Formula  Method  Remark  Bond dissociation energy at 0 K [eV]
removal of OH from gaseous SnCl2(OH)2 to leave SnCl2(OH)  r²SCAN-D4//ωB97X-D3(BJ)  not checked against measurements  3.47